crystal  symmetry  case  lab value  method  theoretical E_gap [eV]
rhombohedral LaBiAl₂O₆  R3  +3% biaxial strain in the (0001) plane, other dimensions held  -  HSE06  4.6
cubic ordered InP₀.₇₅As₀.₂₅  P-43m  -  -  r2SCANh  1.3
monoclinic TaW₂VP₄  C2  -  -  MS-B86bl  0.0
orthorhombic MgCa₃O₄  Cmmm  -  -  LDA  3.7
Ba2YAlO5  Imma  on the lattice of Ba2InAlO5  -  SCAN0  5.6
zinc-blende strontium oxide  -  -  SrO (Fm-3m): band gap = 5.8 eV  HSE06  3.9
In2CO  I-42d  -  -  HISS  1.3
HgPbS2  P-4m2  -  -  N12-SX  1.2
Sn2Si3  Imm2  at 6 GPa  -  r2SCAN+SOC  0.0
orthorhombic SrLuCuS₃  Cmcm  -  -  HSE06  2.3
PbB2Se4  I422  -  -  HSE06  2.5
Au2CuAl  Cmmm  -  -  r2SCAN+SOC  0.0
orthorhombic MgSnPAs  I2₁2₁2₁  -  -  HSE06  1.7
monoclinic MgZn₃Ge₄O₁₂  C2  -  -  HSE06  4.1
rock-salt InP  Fm-3m  -2.25% uniaxial strain along [111]  unstrained InP (zincblende, F-43m): band gap = 1.34 eV (300 K)  HSE06  0.0
HgMgSe2  Pmc21  +3.6% biaxial strain in the (001) plane  -  r2SCAN0  2.3